Calculated properties

zinc-blende ZnSe, In_Zn, charge +1 by DFT-PBEsol => separation between the indium atom and each of its 4 nearest selenium atoms 2.58 Å, In–Se stretching force constant for the 4 nearest Se neighbors 5.9 eV/Å²